DFT results

We ran r²SCAN on Ga3Ho2Si (P6/mmm, no. 191) and found that its elastic shear modulus is 68 GPa and its elastic modulus is 163 GPa.
When Ni4TaP2 (P42/mnm, no. 136) is calculated with r2SCAN+rVV10, the elastic shear modulus is 93 GPa and the elastic modulus is 248 GPa.
When SnKAs (P63mc, no. 186) is calculated with r²SCAN, the elastic shear modulus is 19 GPa and the elastic modulus is 46 GPa.
When Bi12O20As (I23, no. 197) is calculated with r²SCAN, the elastic shear modulus is 30 GPa and the elastic modulus is 76 GPa.
We ran r²SCAN on Zr3TaC4 (R-3m) and found that its elastic shear modulus is 194 GPa and its elastic modulus is 464 GPa.
We ran r²SCAN on Na2AuZn (C2/m) and found that its elastic shear modulus is 14 GPa and its elastic modulus is 37 GPa.
We ran r²SCAN on Pd3S4 (Fd-3m, no. 227) and found that its elastic shear modulus is 28 GPa and its elastic modulus is 79 GPa.
When CsAs2Te4 (P-1, no. 2) is calculated with r2SCAN+rVV10, the elastic shear modulus is 7 GPa and the elastic modulus is 19 GPa.
We ran r²SCAN on PrRuAl4 (Pmma) and found that its elastic shear modulus is 62 GPa and its elastic modulus is 153 GPa.
We ran r2SCAN+U on TbCrTeO6 (P-31c) and found that its elastic shear modulus is 80 GPa and its elastic modulus is 207 GPa.
We ran r2SCAN+rVV10 on Pb2As3O6Br (P21/m, no. 11) and found that its elastic shear modulus is 15 GPa and its elastic modulus is 39 GPa.
When Gd3WO9B (P63, no. 173) is calculated with r²SCAN, the elastic shear modulus is 63 GPa and the elastic modulus is 162 GPa.